First-principles data

[PBEsol] SrAuMnAs2 (I-4m2), +1.8% shear strain between [001] and [100]: average DOS within approximately ±0.2 eV of the Fermi level = 0.273 states/eV per atom, spin polarisation of the electronic states near the Fermi level = 48.07 %, largest atomic spin magnetic moment = 3.673 Bohr magnetons, strain-induced change in total energy = 0.256 meV/atom, shearing stress = 0.234 GPa